Computed values

| formula | symmetry | system | functional | remark | WF [eV] |
|---|---|---|---|---|---|
| AlFe₆Ga₂(100) | C2/m | slab thickness = 7.9 Å | r²SCAN | doubtful: the cells may differ in a second way, such as a distortion that only some of them made, so their differences needn't come from the stated change | 3.79 |
| CaZrP | P4/nmm | (100) surface, 10.3 Å film | GGA-PBEsol | - | 3.42 |
| Se₆SnVZr | Cm | free-standing 2D crystal, thickness of 2 layers | r²SCAN+D3(BJ) | doubtful | 5.88 |
| S₈Se₂TaW₄ | Cm | free-standing 2D crystal, thickness of 2 layers | HISS | - | 6.01 |
| FePt₄(101̄1) | R3̄m | slab thickness = 4.7 Å | r²SCAN | - | 5.50 |
| FeSc₂Si₂(010) | C2/m | slab thickness = 3.9 Å | HSE | - | 3.69 |
| C₆Nb₂Ta₃V(010) | C2/m | slab thickness = 9.3 Å | HSE | - | 3.77 |
| CrTa₃W₄(110) | P4/mmm | slab thickness = 4.5 Å | GGA-PBEsol | - | 4.67 |
| CoNiB | Fdd2 | (010) surface, 9.2 Å film | r²SCAN-L | - | 5.22 |
| Ge₆Ir₄La | - | thin film exposing the (001) face, ca. 9 Å thick, in the ordered crystal's own setting, outermost Ge sites occupied by Si | r²SCAN | doubtful | 5.02 |
| HfPtGe | P-62m | (10-10) surface, 5.8 Å film | GGA-PBEsol | - | 4.05 |
| YbZnPb | P63mc | (10-10) surface, 12.2 Å film | LDA | - | 4.40 |
| MoNbS₃Se | - | Br on the Se site in a sheet, substituted fraction x = 1/6 | mTASK | doubtful | 5.57 |
| Al₂Cu₂Ni | - | thin film exposing the (010) face, ~7 Å thick ({001} of the parent tetragonal lattice), outermost Al replaced by In | GGA-PBEsol | - | 4.46 |
| IrPdRh(101̄0) | P3̄m1 | slab thickness = 9.4 Å | r²SCAN | - | 5.07 |
| GaPd₂Sc(112̄0) | P6₃/mmc | slab thickness = 10.6 Å | HSE | - | 4.15 |
| BaCu₂GaS₄(100) | I4̄2m | slab thickness = 12.7 Å | r²SCAN | - | 5.26 |
| Fe₂RhZr₃(110) | P4/mmm | slab thickness = 9.0 Å | r²SCAN | - | 3.99 |
| TaSe2 | - | Sb substituting for Ta in a sheet, 1 in 12 | r²SCAN | - | 5.60 |
| MoTa₇(112̄0) | R3̄m | slab thickness = 11.5 Å | r²SCAN | - | 4.79 |
| Sc₄Zn(101) | I4/mmm | slab thickness = 12.7 Å | HSE12 | - | 3.04 |
| VW | P4/nmm | (101) surface, 8.2 Å film | GGA-PBEsol | - | 4.29 |
| Hf₃S₄Se₄V | Pm | free-standing 2D crystal, 1L | BEEF-vdW | - | 5.99 |
| AuSiY(112̄0) | P6̄m2 | slab thickness = 4.3 Å | r²SCAN | - | 3.90 |
| In₆Rh₅(001) | Immm | slab thickness = 20.3 Å | GGA-PBEsol | - | 4.53 |
| La₄Sc | - | thin film exposing the (110) face, ~8 Å slab cut parallel to the {100} planes of the cubic parent structure | GGA-PBEsol | - | 2.96 |
| Cr₅Fe₃(010) | Cmmm | slab thickness = 7.9 Å | GGA-PBEsol | doubtful: the cells may be in different spin or electronic states, so their differences needn't come from the stated change | 4.94 |
| Ag₃Co₄Ir(112̄0) | P3m1 | slab thickness = 5.3 Å | BLYP | - | 4.01 |
| LaNi2Ga | - | (10-10) film, about 11 Å thick (on the ordered crystal's own axes) | HSE | - | 3.38 |
| Co₃CuNb₂(010) | Ama2 | slab thickness = 12.3 Å | r²SCAN | - | 4.17 |
| Pt₄V(101) | I4/m | slab thickness = 9.8 Å | WC | - | 5.07 |
| CaCu₄Mg₂(100) | I4/mmm | slab thickness = 6.6 Å | r²SCAN+rVV10 | - | 4.14 |